Simulation summary

Formula	Symmetry	Theory	C13 [GPa]	C33 [GPa]	C44 [GPa]	ν (Hill average)	Polycrystalline longitudinal sound velocity [km/s]	v_t (polycrystal) [km/s]
Cd3Zn2STe4	R3m	DFT (PBEsol)	31.16	84.58	14.85	0.333	3.532	1.767